Calculations on Pb2CdSeTe2 [P3m1, trigonal] with PBEsol yield a me* of 0.43 m0. With PBE, we obtain for ZrWO5 [I4mm] (remark: doubtful) a me* of 0.44 m0. Calculations on MoWSeTe3 [P3m1, trigonal] (-1% (0001) biaxial strain) with rev-vdW-DF2 yield a me* of 0.46 m0. Calculations on the potassium lanthanum titanium oxide KLaTi2O6 [Amm2, orthorhombic] (+2% [100] uniaxial strain) with PBEsol (remark: doubtful) yield a me* of 0.60 m0. Calculations on the lanthanum lutetium aluminum oxide LaLuAl2O6 [R32, rhombohedral] with PBE yield a me* of 1.83 m0. Calculations on ordered Mg0.6Zn0.4O [C2/m, monoclinic] with GLLB-SC yield a me* of 0.35 m0. With PBE, we obtain for ordered Ge0.75Si0.25O2 [C2/m, monoclinic] (-1% [001] uniaxial strain) a me* of 0.27 m0. With rev-vdW-DF2, we obtain for the bismuth selenide Bi2Se3 [Pnma, orthorhombic] (-4.5% (010) biaxial strain) a me* of 0.19 m0. In experiments on unstrained Bi2Se3 (R-3m), the electron mass is 0.16 m_e (density-of-states, from transport, extrapolated to band edge). Calculations on SbBN2 [P-3m1] with LDA (remark: doubtful) yield a me* of 0.59 m0. Calculations on the barium titanium tin oxide Ba2TiSnO6 [P4/mmm, tetragonal] with PBEsol (remark: doubtful) yield a me* of 0.66 m0. Calculations on CdPTe3 [C2/m, monoclinic] with r²SCAN+D3(BJ) yield a me* of 0.35 m0. Calculations on α-GeSe [Pnma] with rev-vdW-DF2 yield a me* of 0.23 m0. With LDA, we obtain for Pb3STe2 [I4/mmm] (remark: doubtful: the gap is so narrow that the bands may be inverted) a me* of 0.14 m0. With mBJ, we obtain for the yttrium indium gallium oxide Y2InGaO6 [P-3m1, trigonal] a me* of 0.40 m0. With PBEsol, we obtain for GeSi2O6 [C2, monoclinic] (uniaxial [100] strain of -3%, laterally clamped) a me* of 0.52 m0. Calculations on MgTiO3 [P4mm] with vdW-DF (remark: doubtful) yield a me* of 1.14 m0.